{"compound": "Si–Si bond oxidation in SiHF2-SiH3 (Si cluster model) by aqueous ClO⁻", "system": "3 additional explicit water molecules, 1 M etchant, stepwise oxidation", "method": "ωB97M-V/C-PCM//B3LYP-D4", "remark": "this method missed its lab check; the vibrations don't confirm a saddle", "Gibbs energy of the first transition state relative to the separated reactants (Si-O forms, 25 °C) [kJ/mol]": 24.9}
{"compound": "aqueous Al-P scission with HBr as the etching species (Al(OH)2(H2O)-PH2 cluster for AlP)", "system": "extra explicit H2O: 3, etchant: 1 mol/L, preassociated, pathway: metal binds incoming ligand first", "method": "r²SCAN-D4/SMD//B3LYP-D4", "remark": "this method missed its lab check; in ωB97M-V/SMD it lies below a neighboring minimum, so is no barrier from that side; includes the metal's uptake of water; the metal may hold too few waters", "Gibbs energy of the third transition state relative to the separated reactants (Al-P breaks, 25 °C) [kJ/mol]": -56.6}
{"compound": "monoclinic HfO2", "space_group": "P21/c", "system": "B on Hf's site, charge +3, B relaxed off the site, like an interstitial beside a vacancy, no free-carrier scattering, 1e20 defects/cm³", "method": "PBEsol (partly with r²SCAN force constants) + T-matrix and Boltzmann transport", "remark": "the same calculation in r2SCAN missed its lab check on dopants that give free carriers; the host's anharmonic force constants fit less well than usual", "mean phonon-defect scattering rate from the mass change alone (1.5 THz) [ns⁻¹]": 0.91, "mean phonon-defect scattering rate from the mass change alone (2 THz) [ns⁻¹]": 2.7, "mean phonon-defect scattering rate from the mass change alone (3 THz) [ns⁻¹]": 14, "mean phonon-defect scattering rate from the mass change alone (4 THz) [ns⁻¹]": 39, "mean phonon-defect scattering rate from the mass change alone (6 THz) [ns⁻¹]": 52, "mean phonon-defect scattering rate from the mass change alone (8 THz) [ns⁻¹]": 16}
{"compound": "monoclinic (P21/c) ZrO2 with La on 6.25% of cation sites and Cl on 3.12% of anion sites", "system": "fully relaxed, single Zr30La2O62Cl2 SQS", "method": "DFT-HSE06", "remark": "not checked against measurements", "theoretical band gap (counting any defect levels) [eV]": 5.16}
{"compound": "3C-SiC", "space_group": "F-43m", "system": "Co on C's site, charge +2, 1 unpaired electron, Co relaxed off the site, like an interstitial beside a vacancy", "method": "PBEsol (partly with r²SCAN force constants) + T-matrix", "remark": "not checked against measurements; the defect's scattering is probably a little low; a charged defect's resonance can depend on the cell's size; leaves out scattering by the defect's spin or reorientation; from a small supercell, whose images affect the defect strongly; the force constants are rough; sensitive to a small gap between the defect's levels", "lowest resonant phonon-scattering frequency (sharp or broad, from the scattering phase shifts) [THz]": 3.7}
{"compound": "amorphous Ga-Zn-O with Ga:Zn = 1:5", "system": "Zn atom (bonded to 5 O; 3.24 Å from the defect) at interstitial H (charge -1; as a hydroxyl; nearest metals Zn at 2.4 Å, Zn at 2.6 Å, Zn at 2.7 Å, Zn at 2.7 Å and Zn at 2.7 Å)", "method": "DFT-r2SCAN", "remark": "such values missed their lab check; a learned potential made the glass; metals trap two of the electrons, and in HSE06 such forms are almost never as stable as charge +1; includes a lasting rearrangement of the glass", "quadrupole coupling C_Q of ⁶⁷Zn [MHz]": -21.4, "field-gradient asymmetry η": 0.81}
{"compound": "θ-TaN(0001) with 1 ML NH on the bulk-continuation N sites", "system": "reaction N-H* + InMe3 → N-InMe2* + CH4 (first ligand exchange), 0.89 nm² supercell", "method": "RPBE//r²SCAN+rVV10", "remark": "r2SCAN+rVV10 missed its lab check on barriers; a structure isn't fully relaxed; its electronic state is in doubt", "activation barrier (from the adsorbed state) [eV]": 1.23, "transition-state energy (relative to the separated reactants) [eV]": 1.76, "reverse barrier (from the adsorbed products) [eV]": 1.83, "overall barrier (largest rise from any state to a later one, desorption included) [eV]": 1.76}
{"compound": "amorphous In-Zn-O with In:Zn = 1:2", "system": "Zn atom (neighbours O at 1.99, 2.00 and 2.00 Å; H at 1.74 Å; nearest metal Zn at 2.91 Å; 1.74 Å from the defect) at an O vacancy holding one H (charge +1; as H on metal; the missing O was bonded to 2 In and 2 Zn; nearest metals Zn at 1.9 Å, In at 2.1 Å, In at 2.2 Å, Zn at 2.7 Å and Zn at 3.4 Å)", "method": "HSE06 on r²SCAN geometries", "remark": "such values missed their lab check; a learned potential made the glass; includes a lasting rearrangement of the glass", "quadrupole coupling C_Q of ⁶⁷Zn [MHz]": -15.7, "field-gradient asymmetry η": 0.75}
{"compound": "Al", "space_group": "Fm-3m, no. 225", "system": "Pt randomly substituted for Al, N_defects/N_sites = 2.9/100, static ions, directional average", "method": "PBEsol + Kubo-Greenwood", "residual resistivity [μΩ cm]": 6.9, "residual resistivity per defect concentration [μΩ cm per % of sites]": 2.4}
{"compound": "gas-phase oxidative addition IrCp + CH3OH → IrH(CH3O)Cp", "method": "ωB97X-D3(BJ)", "reaction entropy at 298 K and 1 bar [J/(mol K)]": -191.7, "zero-point contribution to the reaction enthalpy [kJ/mol]": 3.1}
{"compound": "CuPd", "space_group": "Pm-3m, no. 221", "system": "[100] tensile deformation with full transverse and shear relaxation", "method": "DFT-r2SCAN", "remark": "past the first instability in r2SCAN", "volume change (at 7.5% tensile strain) [%]": 0.5, "volume change (at 8.8% tensile strain) [%]": 0.5, "volume change (at 10% tensile strain) [%]": 0.5}
{"compound": "transition state for the gas-phase addition reaction RuO4 + GeH4 → RuO2(GeH3O)(OH)", "system": "singlet-state reaction", "method": "ωB97X-D3(BJ)", "magnitude of the imaginary frequency [cm-1]": 605, "total Hirshfeld charge on the first reactant's atoms [e]": -0.07}